compound; symmetry; method; result
Cr2(PO4)3; No. 148; r²SCAN+U; "avg. Bader charge (Cr) 2.25 e; avg. Bader charge (P) 3.91 e; avg. Bader charge (O) -1.35 e"
CsLiZnTe2; No. 119; r²SCAN+rVV10 shifted to the HSE06 gap; "calculated absorption edge offset above Eg 0.08 eV; direct absorption onset at α = 10 μm⁻¹ 3.18 eV; direct contribution to the absorption coefficient at 589 nm 0.00 per μm; theoretical maximum power conversion efficiency of a 0.5 μm thick solar cell from direct absorption 11.0 %"
Nb5Ga2As; No. 140; r2SCAN meta-GGA; "arsenic 4s occupation number per atom 1.4; occupied As 4s band center relative to the Fermi level -12.32 eV; arsenic 4p occupation number per atom 3.5; occupied As 4p band center relative to the Fermi level -4.58 eV"
Sc4Ru3Ag; No. 166; r2SCAN meta-GGA; "reflectance (λ = 450 nm) 40 %; reflectance (λ = 550 nm) 45 %; reflectance (λ = 633 nm) 47 %; reflectance (λ = 650 nm) 49 %"
CeCo4B4; No. 137; r2SCAN meta-GGA; "shear modulus μ 106 GPa; elastic modulus 276 GPa; Poisson's ratio (μ) 0.30; density ρ 7.83 g/cc; modulus of hydrostatic compression 231 GPa; elastic anisotropy index Aᵁ 0.95"
Sc12Co6Cu; Im-3; r2SCAN meta-GGA; "magnetic moment on the scandium atom 0.17 μB; magnetic moment on the cobalt atom -0.74 μB; magnetic moment on the copper atom 0.15 μB"
DyAuAl; Pnma; r2SCAN meta-GGA; "real part ε1 of the complex permittivity for 633 nm light -4.3; imaginary part of the dielectric function at 633 nm 17"
MgTiIrCu; F-43m; r2SCAN meta-GGA; enthalpy of formation -0.46 eV/atom
Tl3AsO4; P63; r2SCAN meta-GGA; "in-plane (ab) hole effective mass 2.4 m₀; effective mass of holes in the c direction 1.2 m₀"
TaNbNi2B2; No. 38; r2SCAN meta-GGA; "volume-specific absorption cross-section σ_abs/V of a small sphere in H₂O (400–700 nm) 11 μm²/μm³; volume-specific absorption cross-section σ_abs/V of a small sphere in H₂O (700–1350 nm) 3.7 μm²/μm³"
KCl2F8; I422; r2SCAN meta-GGA; "mean Bader atomic volume of potassium 19.9 Å^3; mean Bader atomic volume of chlorine 13.2 Å^3; mean Bader atomic volume of fluorine 16.1 Å^3"
K2SO4; Pnma; r²SCAN shifted to the HSE06 gap; "direct absorption onset at α = 1 μm⁻¹ 9.00 eV; calculated absorption edge offset above Eg 1.63 eV; direct absorption onset at α = 10 μm⁻¹ 9.60 eV; direct contribution to the absorption coefficient at 589 nm 0.00 per μm; theoretical maximum power conversion efficiency of a 0.5 μm thick solar cell from direct absorption 0.0 %"